According to DFT (r2SCAN), orthorhombic SrZnAl₂S₅ in No. 19 has a volumetric mass density of 2.97 g/cm^3, a signed distance to the hull of all other phases (positive above) of 103 meV atom⁻¹ and a cohesive energy of 4.24 eV atom⁻¹. According to DFT (PBEsol), orthorhombic CrFeB₂ in No. 26 has a volumetric mass density of 6.71 g/cm^3, a signed distance to the hull of all other phases (positive above) of 47 meV atom⁻¹ and a N(EF) of 0.71 per eV per atom. At the DFT (r2SCAN) level, CaCoN in P42/mmc shows a volumetric mass density of 4.20 g/cm^3, a signed distance to the hull of all other phases (positive above) of -21 meV atom⁻¹ and a cohesive energy of 4.58 eV atom⁻¹. According to DFT (r2SCAN), pyrochlore bismuth ruthenium oxide has a largest atomic magnetic moment of 0.97 μ_B, a volume magnetization μ0M of 0.00 T, a magnitude of the spin polarisation P at the Fermi energy of 0.00 % and an energetic preference for ferromagnetism over the lowest-lying alternative ordering of -78 meV per magnetic atom. According to DFT (r2SCAN), triclinic CuSc₂O₄ in No. 2 has a net spin moment of 0.0 μB/atom. At the DFT (r2SCAN) level, trigonal Ta₃Fe₃BiSb₂ in No. 156 shows a mean atomic volume of 18 Å^3/atom. According to r2SCAN+DMFT at 600 K with a fixed double counting, tetragonal Hf₃Fe₆H₈ in No. 88 (double counting: fixed, bands: r2scan, kelvin: 600) has a proportion of states on the magnetic ions at the poorer edge of the DMFT band gap, defined as 0 if the gap is absent or set by a broad band of 0.00 %. According to DFT (r2SCAN), orthorhombic LuFeCo in No. 74 has a computed energy gap of 0.0 eV.